When Sr2Cu2O5 [Pbam] (+2.4% uniaxial strain along [100]) is calculated with HSEsol (remark: doubtful), the calculated smallest direct gap is 0.795 eV.
We ran HSE06 on Ag6AsPO8 [R3, No. 146] ((10-10) plane strained biaxially by -1.5%) and found that its calculated smallest direct gap is 1.641 eV.
When Mg2Hg3S5 [I-4m2, No. 119] is calculated with HSE06, the calculated smallest direct gap is 1.665 eV.
When RbYIn2I6 [R3, No. 146] is calculated with HLE17, the calculated smallest direct gap is 2.944 eV.
We ran HISS on C22H14N2 [P2_1/c, No. 14] (4.5 GPa) and found that its calculated smallest direct gap is 2.768 eV.
When Sc5GaN6 [C2/m, No. 12] (+3% biaxial (001) strain at constant perpendicular cell length) is calculated with evGW0@PBEsol, the calculated smallest direct gap is 2.602 eV.
We ran CAM-B3LYP on Sn3Se2Te [Cmc2_1, No. 36] (remark: doubtful) and found that its calculated smallest direct gap is 2.979 eV.
We ran HSE06 on CaZrSeO6 [P312, No. 149] ((11-20) plane strained biaxially by -0.8%) and found that its calculated smallest direct gap is 4.105 eV, its energy relative to the unstrained cell is 1.342 meV/atom and its mean in-plane stress, positive in tension is -1.382 GPa.